{"compound": "W2MoTe6", "system": "sheet", "method": "PBEsol", "mean nearest-neighbor separation [angstrom]": 2.712, "thickness d from the bottommost to the topmost atom [angstrom]": 3.623, "a-axis lattice constant [angstrom]": 3.500, "unit cell dimension b [angstrom]": 18.19, "mean bond length between the Te site and its 3 nearest neighbours [angstrom]": 2.713}
{"compound": "Ti6Co3Al7", "space_group": "Pmm2", "system": "+3.6% shear, axes [100] and [010]", "method": "PBE", "mean nearest-neighbor separation [angstrom]": 2.642, "minimum first-shell distance around Co [angstrom]": 2.539, "distance from cobalt to the furthest atom in its first coordination sphere [angstrom]": 2.806}
{"compound": "plumbous fluoride", "space_group": "P2_12_12_1", "system": "+6.75% shear, axes [100] and [010]", "method": "PBEsol", "mean nearest-neighbor separation [angstrom]": 2.310, "minimum first-shell distance around Pb [angstrom]": 2.289, "distance from lead to the furthest atom in its first coordination sphere [angstrom]": 2.720}
{"compound": "BTaC2", "space_group": "P6_3mc", "system": "at the lattice parameters of BVC2", "method": "PBEsol", "mean nearest-neighbor separation [angstrom]": 1.750, "mean bond length between the Ta site and its 4 nearest neighbours [angstrom]": 2.070}
{"compound": "ordered ZrSi0.75Ge0.25", "space_group": "P2/m", "system": "at the lattice parameters of Ti4Si3Ge", "method": "PBE", "mean nearest-neighbor separation [angstrom]": 2.624, "mean bond length between the Zr site and its 12 nearest neighbours [angstrom]": 2.789}
{"compound": "vacancy-ordered double perovskite rubidium hexabromostannate(IV)", "space_group": "Fm-3m", "system": "at the lattice parameters of Rb2SnCl6", "method": "PBE", "mean nearest-neighbor separation [angstrom]": 2.856, "avg. 1NN shell distance (Br site) [angstrom]": 2.619}
{"compound": "HfMo3N4", "space_group": "P-3m1", "system": "-4.5% (0001) biaxial strain, out-of-plane dimension fixed", "method": "r2SCAN", "mean nearest-neighbor separation [angstrom]": 2.132, "minimum first-shell distance around Mo [angstrom]": 2.121, "distance from molybdenum to the furthest atom in its first coordination sphere [angstrom]": 2.140}
{"compound": "TiSi3C4", "space_group": "P3m1", "system": "at the lattice parameters of HfSi3C4", "method": "PBEsol", "mean nearest-neighbor separation [angstrom]": 1.938, "mean bond length between the Ti site and its 4 nearest neighbours [angstrom]": 2.033}
{"compound": "rock-salt titanium(IV) carbide", "space_group": "Fm-3m", "system": "+1.5% (001) biaxial strain, out-of-plane dimension fixed", "method": "PBEsol", "mean nearest-neighbor separation [angstrom]": 2.147, "minimum first-shell distance around C [angstrom]": 2.147, "distance from carbon to the furthest atom in its first coordination sphere [angstrom]": 2.179}
{"compound": "In3AsSb2", "space_group": "I4/mmm", "system": "-4.5% biaxial strain in the (001) plane, other dimensions held", "method": "PBE", "mean nearest-neighbor separation [angstrom]": 2.835, "minimum first-shell distance around In [angstrom]": 2.784, "distance from indium to the furthest atom in its first coordination sphere [angstrom]": 3.150}
{"compound": "Co5Ge2Si3", "space_group": "P4/mmm", "system": "+2.25% biaxial strain in the (001) plane, other dimensions held", "method": "PBEsol", "mean nearest-neighbor separation [angstrom]": 2.427, "minimum first-shell distance around Si [angstrom]": 2.367, "distance from silicon to the furthest atom in its first coordination sphere [angstrom]": 2.442}
{"compound": "Co2Ni3Si10", "space_group": "I4/mmm", "system": "-2.25% (001) biaxial strain, out-of-plane dimension fixed", "method": "PBEsol", "mean nearest-neighbor separation [angstrom]": 2.266, "minimum first-shell distance around Si [angstrom]": 2.256, "distance from silicon to the furthest atom in its first coordination sphere [angstrom]": 2.706}
{"compound": "ZnNi2O4", "space_group": "Fd-3m", "system": "+3.6% biaxial strain in the (111) plane, other dimensions held", "method": "PBE", "mean nearest-neighbor separation [angstrom]": 1.997, "minimum first-shell distance around O [angstrom]": 1.985, "distance from oxygen to the furthest atom in its first coordination sphere [angstrom]": 2.062}
{"compound": "T2-V5B2Si", "system": "+2% strain along the [001] axis, no transverse cell relaxation", "method": "r2SCAN", "mean nearest-neighbor separation [angstrom]": 2.185, "minimum first-shell distance around V [angstrom]": 2.237, "distance from vanadium to the furthest atom in its first coordination sphere [angstrom]": 2.730}
{"compound": "VSi", "space_group": "Cmmm", "system": "at the lattice parameters of TiSi", "method": "PBE", "mean nearest-neighbor separation [angstrom]": 2.640, "mean bond length between the V site and its 12 nearest neighbours [angstrom]": 2.752}
{"compound": "ordered InGa0.5Al0.5O3", "space_group": "Cm", "system": "-3% strain along the [010] axis, no transverse cell relaxation", "method": "PBEsol", "mean nearest-neighbor separation [angstrom]": 1.917, "minimum first-shell distance around In [angstrom]": 1.978, "distance from indium to the furthest atom in its first coordination sphere [angstrom]": 2.300}
{"compound": "TiWO5", "space_group": "Pm", "system": "+2% (001) biaxial strain, out-of-plane dimension fixed", "method": "r2SCAN", "mean nearest-neighbor separation [angstrom]": 1.874, "minimum first-shell distance around Ti [angstrom]": 1.896, "distance from titanium to the furthest atom in its first coordination sphere [angstrom]": 2.194}
{"compound": "VTi3Si3Ge", "space_group": "Pm", "system": "on the lattice of ZrTi3Si3Ge", "method": "PBEsol", "mean nearest-neighbor separation [angstrom]": 2.531, "mean bond length between the V site and its 7 nearest neighbours [angstrom]": 2.656}
{"compound": "Na2NiCoAs2", "space_group": "P-4m2", "system": "-2.25% (110) biaxial strain, out-of-plane dimension fixed", "method": "PBE", "mean nearest-neighbor separation [angstrom]": 2.555, "minimum first-shell distance around Ni [angstrom]": 2.369, "distance from nickel to the furthest atom in its first coordination sphere [angstrom]": 2.369}
{"compound": "WMoSe4", "space_group": "P-6m2", "system": "on the lattice of WMoS4", "method": "rev-vdW-DF2", "mean nearest-neighbor separation [angstrom]": 2.501, "mean bond length between the Se site and its 3 nearest neighbours [angstrom]": 2.501}
{"compound": "TiNiGeSi", "space_group": "Pmn2_1", "system": "+6.75% shear, axes [001] and [100]", "method": "PBE", "mean nearest-neighbor separation [angstrom]": 2.423, "minimum first-shell distance around Si [angstrom]": 2.345, "distance from silicon to the furthest atom in its first coordination sphere [angstrom]": 2.724}
{"compound": "alpha-BIBO", "space_group": "C2", "system": "-2.4% strain along the [001] axis, no transverse cell relaxation", "method": "PBEsol", "mean nearest-neighbor separation [angstrom]": 1.450, "minimum first-shell distance around Bi [angstrom]": 2.144, "distance from bismuth to the furthest atom in its first coordination sphere [angstrom]": 2.560}
{"compound": "HfPbSi4N8", "space_group": "Pm", "system": "at the lattice parameters of HfGeSi4N8", "method": "PBEsol", "mean nearest-neighbor separation [angstrom]": 1.770, "mean bond length between the Pb site and its 4 nearest neighbours [angstrom]": 2.109}
{"compound": "NbSSe", "system": "sheet", "method": "PBE", "mean nearest-neighbor separation [angstrom]": 2.515, "thickness d from the bottommost to the topmost atom [angstrom]": 3.416, "a-axis lattice constant [angstrom]": 3.409, "unit cell dimension b [angstrom]": 17.72, "mean bond length between the Nb site and its 6 nearest neighbours [angstrom]": 2.549}